{"compound": "trigonal Te", "space_group": "P3121", "method": "PBE+SOC", "lowest Γ-point phonon frequency excluding acoustic modes (imaginary reported as negative) [cm-1]": 80.21}
{"compound": "Ce1 Ru2 Si2", "space_group": "I4/mmm", "system": "-0.5% biaxial strain in the (001) plane", "method": "SevenNet-0 (machine-learned potential)", "lowest Γ-point phonon frequency excluding acoustic modes (imaginary reported as negative) [cm-1]": 80.73}
{"compound": "Ru1 W1", "space_group": "P4/mmm", "method": "PET-OMat-S (machine-learned potential)", "lowest Γ-point phonon frequency excluding acoustic modes (imaginary reported as negative) [cm-1]": 135.6}
{"compound": "GeSi7", "space_group": "P3m1", "method": "GFN1-xTB (tight binding)", "lowest Γ-point phonon frequency excluding acoustic modes (imaginary reported as negative) [cm-1]": 64.87}
{"compound": "Ca2 O6 Ru1 Ti1", "space_group": "P4/mmm", "method": "DFT (LDA)", "lowest Γ-point phonon frequency excluding acoustic modes (imaginary reported as negative) [cm-1]": -201.4}
{"compound": "Hf1 N3 Ti1 Zr1", "space_group": "P3m1", "method": "SevenNet-0 (machine-learned potential)", "lowest Γ-point phonon frequency excluding acoustic modes (imaginary reported as negative) [cm-1]": 103.0}
{"compound": "Ag1 Cu2 Pt1", "space_group": "C2/m", "method": "EAM (force field)", "lowest Γ-point phonon frequency excluding acoustic modes (imaginary reported as negative) [cm-1]": 84.16}
{"compound": "Mg2 O3 Zn1", "space_group": "P-3m1", "system": "+2% uniaxial strain along [0001]", "method": "DFT (LDA)", "lowest Γ-point phonon frequency excluding acoustic modes (imaginary reported as negative) [cm-1]": 149.6}
{"compound": "As1 La2 O2", "space_group": "I4/mmm", "method": "MACE-MPA-0 (machine-learned potential)", "lowest Γ-point phonon frequency excluding acoustic modes (imaginary reported as negative) [cm-1]": -34.57}
{"compound": "B2 TiRu", "system": "+2.4% uniaxial strain along [110]", "method": "DFT (PBE)", "lowest Γ-point phonon frequency excluding acoustic modes (imaginary reported as negative) [cm-1]": 205.0}
{"compound": "BO2N", "system": "sheet, +1% uniaxial strain in its plane, at right angles to a shortest lattice vector", "method": "rev-vdW-DF2", "lowest Γ-point phonon frequency excluding acoustic modes (imaginary reported as negative) [cm-1]": 190.8}
{"compound": "WMoO4", "space_group": "P-6m2", "method": "rev-vdW-DF2", "lowest Γ-point phonon frequency excluding acoustic modes (imaginary reported as negative) [cm-1]": 23.81}
{"compound": "Br2 P1 Pb2 Rb1", "space_group": "P-6m2", "system": "+2% biaxial strain in the (0001) plane", "method": "PET-MAD-S 1.6 (machine-learned potential)", "lowest Γ-point phonon frequency excluding acoustic modes (imaginary reported as negative) [cm-1]": 25.62}
{"compound": "Al2 Lu1 O6 Sc1", "space_group": "P4/mmm", "method": "SevenNet-0 (machine-learned potential)", "lowest Γ-point phonon frequency excluding acoustic modes (imaginary reported as negative) [cm-1]": -330.6}
{"compound": "Mo1 Se1 Te1", "space_group": "P-6m2", "system": "+1% biaxial strain in the (0001) plane", "method": "PBE+D3(BJ)", "lowest Γ-point phonon frequency excluding acoustic modes (imaginary reported as negative) [cm-1]": 30.75}
{"compound": "Al1 Ga3 In2 N6", "space_group": "P31m", "method": "GFN1-xTB (tight binding)", "lowest Γ-point phonon frequency excluding acoustic modes (imaginary reported as negative) [cm-1]": 82.06}
{"compound": "As2 B1 Ga2 Sb1", "space_group": "P3m1", "method": "DFT (r2SCAN)", "lowest Γ-point phonon frequency excluding acoustic modes (imaginary reported as negative) [cm-1]": 59.05}
{"compound": "Al2 La1 O6 Ti1", "space_group": "I-42m", "method": "MACE-MPA-0 (machine-learned potential)", "lowest Γ-point phonon frequency excluding acoustic modes (imaginary reported as negative) [cm-1]": -238.5}
{"compound": "Al1 Ga1 Sb2", "space_group": "Pmn21", "method": "MACE-MPA-0+D3(BJ) (machine-learned potential)", "lowest Γ-point phonon frequency excluding acoustic modes (imaginary reported as negative) [cm-1]": 52.19}
{"compound": "Al2 Ba1 O6 Ti1", "space_group": "R32", "method": "rigid-ion Morse (force field)", "lowest Γ-point phonon frequency excluding acoustic modes (imaginary reported as negative) [cm-1]": -202.6}
{"compound": "HfSSe", "space_group": "P3m1", "system": "+1% biaxial strain in the (0001) plane, other dimensions held", "method": "MACE-MPA-0+D3(BJ) (machine-learned potential)", "lowest Γ-point phonon frequency excluding acoustic modes (imaginary reported as negative) [cm-1]": 123.6}
{"compound": "lutetium", "space_group": "P63/mmc", "method": "CHGNet 0.3.0 (machine-learned potential)", "lowest Γ-point phonon frequency excluding acoustic modes (imaginary reported as negative) [cm-1]": 42.10}
{"compound": "barium iodide", "space_group": "Fm-3m", "method": "DFT (PBEsol)", "lowest Γ-point phonon frequency excluding acoustic modes (imaginary reported as negative) [cm-1]": 78.68, "direction-averaged optical dielectric constant": 4.015, "static refractive index n(0) averaged over directions": 2.004, "Δn (n_e − n_o)": 0.000}
{"compound": "Nb1 O4 Sb1", "space_group": "Cmmm", "method": "DFT (LDA)", "lowest Γ-point phonon frequency excluding acoustic modes (imaginary reported as negative) [cm-1]": -210.9}